Simulation summary

We ran DD-PBE0 on HSE06 geometries on a complex of Al-site Zn and Al-site Ti in wurtzite aluminum nitride [P63mc] (charge +1, spin 1/2, about Cs symmetry, nucleus: Al with 4 N at 1.87 to 1.91 Å, 1.91 Å from the atom with the most spin) and found that its quadrupole coupling eQVzz/h of ²⁷Al is 4.74 MHz and its net spin on the atom (in its Voronoi cell) is -0.001 electrons.